Calculated properties

According to GW (G0W0 from PBEsol), KCuH2 (space group C2/m) has a calculated smallest valence-to-conduction band gap at the same k-point of 2.666 eV. According to r2SCAN+rVV10, the (1 0 0) face of monoclinic Pd8Cu2In intermetallic (space group C2/m) (13.2 Å thin film) (remark: doubtful: it includes the strain energy of another functional's geometry) has a surface energy of 2.09 J/m^2. According to HSE06, Ge substituting for In in MgInGaO4 (space group Imma) (1 in 4) (remark: doubtful: it includes the strain energy of another functional's geometry) has a ΔE_sub of 1.49 eV. According to r2SCAN+D3(BJ), trigonal Hf3S4Se2 (space group P31m) has a cell parameter a of 6.355 Å and a cell length c of 6.014 Å. At the PBEsol level, the (100) surface of Co2Pt2Cu3 (space group C2/m) (10.2 Å film) shows a calculated band gap of 0.00 eV. At the LDA level, the (1 0 0) face of orthorhombic calcium magnesium germanide (CaMgGe) (space group Pnma) (14.8 Å thin film) (remark: doubtful) shows a WF of 1.63 eV. According to rev-vdW-DF2, the Bi(Sc) defect (next to 3 Si and 3 Te) in rhombohedral Sc8Si3Te4Se (space group R-3m) (1 out of 16) (remark: doubtful: it includes the strain energy of another functional's geometry) has a ΔE_sub of 2.90 eV. According to HSE06, a 2D form of monoclinic SnSbTe3 (space group P21/m) (1 ML) (remark: doubtful: it includes the strain energy of another functional's geometry) has a formation energy of -0.14 eV per atom.